First-principles data

## Ca3Cu4Si2 [C2/m], neutral Ca vacancy (13-fold site), 27-atom cell
HSE06 hybrid DFT results
electronic DOS in a window of about ±0.4 eV centered on the Fermi energy: 0.356 states/eV per atom

## IrCu (100) surface [P4/nmm], 10.8-Å-thick slab
DFT (PBEsol) results
electronic DOS in a window of about ±0.2 eV centered on the Fermi energy: 0.883 states/eV per atom

## Ba2CuAgNi2F12 [C2]
HSE06 hybrid DFT results
theoretical energy band gap: 1.2 eV

## Hf2TiGeO8 [P2/m], neutral V_O defect (next to 1 Ge and 2 Hf), supercell size: 24 atoms, reference: pure elements
MS0 results
remark: doubtful: it includes the strain energy of another functional's geometry
ΔEf: 5.4 eV